[r2SCAN+rVV10] a free-standing (001) film of 2 cation layers cut from monoclinic (P21/c) HfO2, bare (remark: not checked against measurements; it may have no barrier to the lower form; only metastable): mid-film cation–anion polar displacement (in-plane magnitude) = 0.068 angstrom, abs. OOP polar displacement, cations vs. anions, film center = 0.019 angstrom
[r2SCAN+rVV10] isolated slab with 3 metal-atom layers built from bulk antipolar Pbca ZrO2 in the (210) orientation, indices based on a 10.1 × 5.3 × 5.1 Å unit cell, bare surfaces (remark: not checked against measurements; it may have no barrier to the lower form; only metastable): mid-film cation–anion polar displacement (in-plane magnitude) = 0.093 angstrom, abs. OOP polar displacement, cations vs. anions, film center = 0.060 angstrom
[r2SCAN+rVV10] freestanding (101)-oriented tetragonal Hf0.5Zr0.5O2 (P42/nmc) thin film with a thickness of 5 cation layers, 5 H2O adsorbed on each side of the slab per 45 Å² cell, Hf and Zr on alternating planes, indexed to a 3.6 × 3.6 × 5.2 Å bulk cell (remark: not checked against measurements): mid-film cation–anion polar displacement (in-plane magnitude) = 0.030 angstrom, abs. OOP polar displacement, cations vs. anions, film center = 0.007 angstrom
[r2SCAN+rVV10] isolated TiO2(110) slab of 10 cation layers cleaved from bulk anatase (I41/amd), unpassivated (remark: not checked against measurements): mid-film cation–anion polar displacement (in-plane magnitude) = 0.023 angstrom, abs. OOP polar displacement, cations vs. anions, film center = 0.000 angstrom